wurtzite gallium(III) nitride, manganese–fluorine defect pair (Mn_Ga–F_i), charge +1, spin 1, about Cs symmetry, nucleus: Mn with 1 F at 1.85 Å and 4 N at 1.87 to 1.91 Å, part of the defect and with the most spin by r²SCAN on HSE06 geometries (remark: not checked against measurements; may be spin-contaminated) -> e²Qq/h (⁵⁵Mn) -58.6 MHz
bare amorphous Al2O3, one impact of a neutral 25 eV Ar atom, incident along the normal, on a line that passes 0.79 Å from O 0.6 Å below the top and 0.88 Å from Al 1.2 Å below the top, slab at 0 K by RPBE on r²SCAN geometries (remark: not checked against measurements; one trajectory, not a mean; a learned potential made the glass) -> ΔE from the pre-impact slab and free projectile to the relaxed slab and everything that left it, at rest 1.91 eV
beta-Ga2O3 [C2/m], P on O's site, on the O site with 3 Ga neighbours at a mean 1.91 Å, net spin 0 μB at charge +1 and 1 μB at charge 0, in a metastable form at charge +1 by HSE06 + one-dimensional multiphonon theory (remark: a lower electronic state was found; one charge is never the lowest (negative U); one vibration describes it poorly; from an extrapolated curve; other routes probably dominate; such values missed their lab check badly, and real capture can be far faster) -> direct multiphonon-emission cross section for conduction-band electron capture at room temperature, q = +1 1e-20 cm², direct multiphonon-emission cross section for conduction-band electron capture at 150 K, q = +1 3.2e-24 cm², direct multiphonon-emission cross section for conduction-band electron capture at 450 K, q = +1 2.8e-19 cm², electron trapping coefficient at room temperature via direct multiphonon emission, trap charge state +1 prior to capture 2.2e-13 cm³/s, apparent activation energy for thermally activated electron capture, from σn(T) near 300 K, capture at charge +1 0.25 eV
3C-SiC [F-43m], C on Si's site next to C on Si's site, 3C polytype, charge +1, spin 1/2, about Cs symmetry, nucleus: Si with 4 C at 1.87 to 1.90 Å, 1.9 Å from the atom with the most spin, mean of 2 alike by PBEsol on HSE06 geometries -> N↑ − N↓ in the atom's Voronoi cell 0.012 electrons
α-cristobalite SiO2(101) with 4.9 Si-H groups per nm², C atom (in C5H9O2; bonded to 3 H and C; one of 2 alike) of reacted acetylacetone (enol) (turned into C5H9O2 (with H from the slab, on Si)), adsorbed at an areal density of 0.61/nm² by HSE06 ΔSCF on r²SCAN+rVV10 geometries (remark: not checked against measurements; other products may be lower) -> C 1s core-level shift relative to C bonded to 3 H and C in gas-phase Hacac, averaged over 2 such atoms -1.06 eV
amorphous multicomponent oxide with In, Ga and Zn cations in a mole ratio of 2:1:3, Ga atom (neighbours O at 1.81, 1.83, 1.88 and 1.98 Å; nearest metal In at 2.99 Å; 2.44 Å from the defect) at interstitial H (charge +1; as a hydroxyl; nearest metals Ga at 2.4 Å, Zn at 2.6 Å, Zn at 2.7 Å, In at 2.7 Å and Ga at 3.0 Å) by DFT-r2SCAN (remark: not checked against measurements; a learned potential made the glass; without the cell's charged background, about 0.2 eV higher per unit of positive charge; with the core hole its sign may differ) -> initial-state gallium 1s core-electron binding energy minus its mean value in the film without defects 0.21 eV, Ga 1s binding energy shift in the initial-state approximation, relative to the same atom without the defect 0.32 eV
amorphous multicomponent oxide with In, Ga and Zn cations in a mole ratio of 2:1:1, O atom (neighbours Zn at 1.95 Å (which has 4 O), In at 2.16 Å (6 O), In at 2.18 Å (6 O), In at 2.24 Å (5 O)), defect-free quenched configuration #6, spectral broadening 1 eV, measured ZnO peak used as the energy calibration standard by r²SCAN with half a core hole (remark: such values missed their lab check; a learned potential made the glass) -> oxygen K-edge photoabsorption onset (defined by σ reaching 0.25 Mb) 531.64 eV, intensity-weighted mean energy of the O K-edge absorption (528–548 eV) 538.61 eV, energy position of peak 1 of 4 in the O K-edge X-ray absorption near-edge structure 533.3 eV, hν at the 2nd of 4 O K-edge absorption maxima 537.7 eV, O K-edge absorption peak energy (3rd of 4 peaks) 540.3 eV, energy of the 4th of 4 peaks in the oxygen K-edge X-ray absorption spectrum 546.4 eV
InGaZnO4 (amorphous, quench rate = 3 K/ps), In atom (neighbours O at 2.09, 2.12, 2.14, 2.19, 2.21 and 2.47 Å; nearest metal Zn at 2.80 Å), pristine, quenched model 6 by LAK ΔSCF on r²SCAN geometries (remark: not checked against measurements; a learned potential made the glass) -> In 3d BE shift vs. mean In BE of the defect-free film -0.27 eV
HF-induced splitting of the Si–N bond in a water-solvated silicon nitride cluster (Si(OH)3-NHSiH3), 4 added explicit waters, c(etchant) = 1 mol/L, along the associative path by LC-ωPBE-D3(BJ)/SMD//B3LYP-D4 (remark: this method missed its lab check; ωB97M-V's Si-N barriers are far below those from measured etch rates) -> overall free-energy barrier ΔG‡ (25 °C, largest climb from the reactants or any earlier minimum) 56.1 kJ/mol, log10(k_Eyring/s⁻¹) per bond at 25 °C with 1 mol/L etchant 3.0
amorphous In-Ga oxide (In:Ga = 2:1), O atom (neighbours Ga at 1.86 Å (which has 4 O), Ga at 2.08 Å (4 O), In at 2.13 Å (5 O), In at 2.47 Å (6 O); 2.46 Å from the defect) at an O vacancy (charge 0; the missing O was bonded to 1 In and 2 Ga; nearest metals In at 1.8 Å, Ga at 1.8 Å, Ga at 2.7 Å, Ga at 3.0 Å and In at 3.6 Å) by DFT-r2SCAN (remark: not checked against measurements; a learned potential made the glass; the structure isn't a minimum in HSE06; it may ionize in a larger cell; with the core hole its sign may differ) -> initial-state oxygen 1s core-electron binding energy minus its mean value in the film without defects 0.47 eV, O 1s binding energy shift in the initial-state approximation, relative to the same atom without the defect 0.54 eV
amorphous HfO2 with 6.7 F per nm², F atom (bonded to 2 Hf of the surface) of reacted ClF3 (split into ClF2 (on Hf) and F (on Hf)), coverage 0.84 per nm² by r²SCAN ΔSCF on r²SCAN+rVV10 geometries (remark: not checked against measurements; one small patch, and a learned potential made the glass; the surface is metastable, as it has a lower form; other products may be lower) -> F 1s CLS relative to gas-phase ClF3 (F bonded to Cl, averaged over 3 atoms) -3.17 eV, ΔBE_i(F 1s) vs. gas-phase ClF3 (F bonded to Cl), mean over 3 such atoms -1.86 eV, final-state component of the F 1s core-level shift (CLS) vs. F bonded to Cl in gas-phase ClF3, mean of 3 such atoms -1.31 eV
amorphous In-Ga-Zn oxide (In:Ga:Zn = 1:2:1), metal atom (of those within 4 Å) whose 1s level changes most at an O vacancy (charge +2) by LAK ΔSCF on r²SCAN geometries (remark: not checked against measurements; a learned potential made the glass; without the cell's charged background, about 0.2 eV higher per unit of positive charge; some sites aren't minima in HSE06; some sites include a lasting rearrangement of the glass) -> lowest In 3d chemical shift from the mean indium binding energy in the defect-free film (6 sites where the atom is indium) -0.13 eV, In 3d chemical shift with respect to the average In 3d binding energy in the defect-free film, highest of 6 sites where that atom is indium 1.10 eV
rutile TiO2 [P42/mnm], Cu on Ti's site, net spin 5 μB at charge +2 and 4 μB at charge +1, in a metastable form at charge +1 by HISS (remark: the same atoms are lower as another defect; depends on the cell's size; from an extrapolated curve; such values missed their lab check) -> Franck–Condon shift dFC in charge state +2, from the geometry of charge state +1 1.37 eV, HR factor, q = +2, starting at the q = +1 geometry 36
Al vacancy near the interface of SiO2 on the polar faces of Al0.25Ga0.75N, 1.4 Å into the Al0.25Ga0.75N from interface 2, the N face, (000-1), of Al0.25Ga0.75N against SiO2, at a site bonded to 4 N, Fermi level at the VBM of Al0.25Ga0.75N, against fcc Al by DFT-r2SCAN (remark: one site in one model; the defect moves or rebonds away from this site; includes a wider rearrangement of the stack; not checked against measurements) -> E_form(q = +3) 6.64 eV, E_form(q = +1) 7.58 eV, E_form(q = 0) 9.04 eV
RhSi deposition by thermal ALD on (011)-oriented, silicon-terminated RhSi (isostructural with MnP, b < a < c) exposed to [RhCl(CO)2]2 and then SiH4 in each cycle, doses: 10 Pa for 2 s then 100 Pa for 10 s, with 5 s purges by a mean-field microkinetic model on optB88-vdW//rev-vdW-DF2 (worse than guessing on published processes) (remark: this model missed its lab check; growth from the precursor alone may be false; the model has no sink for the precursor's carbon, so any that stays limits growth; some by-products' volatility is assumed; saturation is unsure, as dense layers rebuild the surface; no growth of RhSi; that may be false, as this functional puts deposition too far uphill) -> net GPC (Rh, 100 °C) 0.017 atoms/nm², net GPC (Si, 100 °C) 0.023 atoms/nm²
HfZrO4 (hafnium zirconate) [Pc], aluminum–scandium defect pair (AlZr–ScHf), polar orthorhombic phase, Hf and Zr in alternate (001) planes, charge -1, spin 1/2, about C1 symmetry, nucleus: Sc with 7 O at 2.04 to 2.41 Å, part of the defect, 2.41 Å from the atom with the most spin by r²SCAN on HSE06 geometries (remark: transition-metal guests' couplings missed their lab check; this charge is never the stable one) -> Fermi contact hyperfine coupling of ⁴⁵Sc -5.72 MHz, anisotropic hyperfine constant b of ⁴⁵Sc (A∥ = a + 2b) 0.85 MHz
HfSiO4 (hafnium orthosilicate) [I41/amd], nitrogen–nitrogen defect pair (NO–NO), energetically preferred configuration in each charge state by DD-r²SCAN (remark: the pair may not be bound; not checked against measurements) -> charge-state -2 relaxation volume, Fermi level pinned to the valence band edge 7.0 Å3, Ω_rel for q = -2 with EF at the conduction-band minimum -0.8 Å3, linear strain dependence of the formation energy under in-plane biaxial tension on (001), defect charge -2, Fermi level pinned at the valence band edge -103 meV/%, slope of defect formation energy vs. tensile strain, uniaxial stress along [100], charge -2, Fermi level at the valence band edge -49 meV/%
transition state for diffusion of O into the Si-terminated hexagonal MoSi2(10-11) surface, weakest-bound O_ads of 4 per cell (5.6 atoms nm⁻²), between its minimum-energy sites on the surface and in the first 2.15 Å below, coadsorbates staying on the surface by rev-vdW-DF2 (remark: the saddle leads to a state with a displaced host atom) -> largest O-induced displacement of a host atom (all O atoms in the cell combined) 1.17 Å, lattice distortion energy of the host per cell, induced by all O atoms together 2.90 eV
ligand-exchange equilibrium [Pt(OH)4(H2O)2] + C3H4N2 ⇌ [Pt(C3H4N2)(OH)4(H2O)] + H2O in water, ligand, in any protonation state: pyrazole by ωB97M-V/C-PCM//B3LYP-D4 with no outer waters (remark: not checked against measurements, and ωB97M-V/SMD's mean absolute error on binding constants is 9.3 log units) -> decimal logarithm of the equilibrium constant K at 25 °C 10.9
reaction Hf(NH3)CpCl* → Hf(NH3)(Cp)* + Cl* on Hf/N-terminated HfN(100) by harmonic transition-state theory on r²SCAN+rVV10//rev-vdW-DF2 (remark: the same calculation in rev-vdW-DF2 missed its lab check on barriers) -> log10 of the forward rate constant in s⁻¹ at 200 °C 7.7, log10 of the forward rate constant in s⁻¹ at 300 °C 8.6, log10 of the forward rate constant in s⁻¹ at 400 °C 9.2
pre-reaction complex of the gas-phase protolysis GaF3 + CH3SH → Ga(CH3S)F2 + HF, spin-zero state by ωB97X-D3(BJ) -> molar entropy at 298 K and 1 bar referenced to the isolated reactants -141.0 J/(mol K), net Hirshfeld charge on the first reactant moiety -0.39 e
Ir(111)-(2×2)-O (θ = 1/4, fcc sites), Mo atom (bonded to O and 4 Cl, and to O of the surface) of intact adsorbed MoOCl4, adsorbed at an areal density of 0.98/nm² by r²SCAN+rVV10 (remark: at best metastable, as a reacted form is lower) -> length of the Mo–O bond 1.75 Å, d_min(Mo–Cl) 2.30 Å, longest Mo–Cl bond 2.64 Å, Mo(adsorbate)-O(surface) bond distance 2.05 Å, height above the topmost non-hydrogen atom of the adsorbate-free surface 1.5 Å
CH2C(O)CHC(CH2)O(ads) → CH2C(O)CHC(CH)O(ads) + H(ads) on the Rh(100) surface by harmonic transition-state theory on r²SCAN+rVV10//rev-vdW-DF2 (remark: the same calculation in rev-vdW-DF2 missed its lab check on barriers) -> log10 of the forward rate constant in s⁻¹ at 200 °C 6.0, log10 of the forward rate constant in s⁻¹ at 300 °C 7.2, log10 of the forward rate constant in s⁻¹ at 400 °C 8.1, log10 of the reverse reaction rate per site in s⁻¹ at unit coverages and 300 °C 7.7
bond-breaking step CH3OH* → CH2OH* + H* on oxygen-precovered molybdenum (110), 8.0 O nm⁻², slab area 1.12 × 10⁻¹⁴ cm² per cell by optB88-vdW//rev-vdW-DF2 (remark: the same calculation in rev-vdW-DF2 missed its lab check on clean surfaces' barriers) -> intrinsic activation energy of the surface step, from the adsorbed reactant 1.26 eV, reverse activation energy relative to the separately adsorbed products 1.11 eV, coverage-induced shift of the transition-state energy from its clean-surface value, both relative to the gas phase 0.37 eV